BaHoCuTe3 (No. 63) was studied in HSE06 hybrid DFT, where its density equals 6.64 g/cm³ and its energy above competing phases equals -39 meV/atom.
WNi9Zn2 (No. 139) was studied in r2SCAN meta-GGA, where its density equals 10.35 g/cm³, its energy above competing phases equals 63 meV/atom, its cohesive energy equals 4.46 eV/atom and its states at Fermi level equals 0.93 per eV per atom.
Within r2SCAN meta-GGA, YNb2C3 (No. 194) is found to have a density of 6.73 g/cm³, an energy above competing phases of 136 meV/atom, a cohesive energy of 7.12 eV/atom and a states at Fermi level of 0.29 per eV per atom.
Within r2SCAN meta-GGA, NaZr8TaC8Bi2 (No. 166) is found to have a density of 7.88 g/cm³, an energy above competing phases of 37 meV/atom, a cohesive energy of 6.86 eV/atom and a states at Fermi level of 0.33 per eV per atom.
Bi3AsO6 (No. 15) was studied in r2SCAN meta-GGA, where its density equals 7.98 g/cm³ and its cohesive energy equals 3.96 eV/atom.
Within r2SCAN+U, Sr16Cr7SnW8O48 (No. 146) is found to have a density of 6.93 g/cm³ and an energy above competing phases of 53 meV/atom.
Li25Zr12CN23 (No. 8) was studied in r2SCAN meta-GGA, where its density equals 4.35 g/cm³, its energy above competing phases equals 27 meV/atom and its cohesive energy equals 4.93 eV/atom.
Within r2SCAN meta-GGA, Ag3SbO4 (No. 76) (nonmagnetic calculation) is found to have a density of 7.58 g/cm³ and a cohesive energy of 3.59 eV/atom.